Formula & Symmetry & Theory & Transverse sound velocity v$_t$ of the polycrystalline aggregate [km s⁻¹] & θ$_D$ from elastic constants [K] \\
\hline
Ag$_5$PdAl & P1 & SevenNet-0 (machine-learned potential) & 1.407 & 184.3 \\
Au$_3$TaSeS$_3$ & R3m & PET-OMat-S (machine-learned potential) & 1.432 & 156.8 \\
Y$_5$MoWS$_{12}$ & C2 & PET-OMat-S (machine-learned potential) & 2.493 & 293.8 \\
ordered Cd$_{0.25}$Hg$_{0.25}$Zn$_{0.5}$Te & I-4 & PET-OMat-S (machine-learned potential) & 1.701 & 176.6 \\
Y$_2$Co$_3$RhB$_4$C$_2$ & C222 & SevenNet-0 (machine-learned potential) & 2.845 & 427.1 \\
EuRu$_2$Si$_2$ & I4/mmm & DFT-PBEsol & 3.012 & 388.7 \\
ordered Ni$_3$Sn$_{0.5}$Ge$_{0.5}$Se$_4$ & Imm2 & PET-OMat-S (machine-learned potential) & 1.396 & 171.0 \\
TiNb2Co4Ge4 & Imm2 & MACE-MPA-0 (machine-learned potential) & 3.247 & 448.9 \\
ordered PbSn$_4$Se$_{0.5}$S$_{0.5}$Te$_4$ & Cmmm & MACE-MPA-0 (machine-learned potential) & 1.734 & 181.3 \\
MnPd$_2$Au$_3$Ni$_6$ & Pmm2 & MACE-MPA-0 (machine-learned potential) & 1.598 & 224.4 \\
Ta$_{16}$AgAu & C2/m & PET-OMat-S (machine-learned potential) & 1.832 & 233.7 \\
Ag$_{12}$InAu$_3$ & Fmm2 & MACE-MPA-0 (machine-learned potential) & 1.508 & 191.9 \\
FePt$_4$Pd$_4$ & I4/mmm & DFT-PBEsol & 2.254 & 309.2 \\
BaCuAgO2 & C2/c & SevenNet-0 (machine-learned potential) & 1.903 & 241.0 \\
ordered Sr$_{0.5}$Ca$_{0.5}$IrIn$_4$ & Pmm2 & PET-MAD-S 1.6 (machine-learned potential) & 2.121 & 244.6 \\
ordered ScZr$_{0.5}$Ti$_{1.5}$NbC$_4$ & C2/m & PET-OMAD-S (machine-learned potential) & 5.247 & 777.2 \\
In3Bi3TeSe5 & Cm & MACE-MPA-0 (machine-learned potential) & 1.299 & 137.3 \\
ordered Cd$_{0.6}$Zn$_{0.4}$Te$_{0.6}$Se$_{0.4}$ & Cm & Stillinger-Weber (force field) & 2.057 & 222.4 \\
Pt$_2$CoPdNi$_{12}$ & Fmm2 & EAM (force field) & 2.393 & 355.2 \\
Nb6ZrV2Cr3 & Cmmm & MACE-MPA-0 (machine-learned potential) & 1.747 & 234.1 \\
Pt$_2$CoNi$_3$Cu$_6$ & Cm & EAM (force field) & 2.215 & 326.9 \\
In4TeS3 & Pm & DFT-PBEsol & 1.876 & 211.3 \\
Sc$_8$Sn$_3$Bi & I4mm & MACE-MPA-0 (machine-learned potential) & 2.547 & 291.0 \\
ordered Hf$_{0.25}$Zr$_{0.75}$MoSi & Pm & SevenNet-l3i5 (machine-learned potential) & 2.640 & 343.8 \\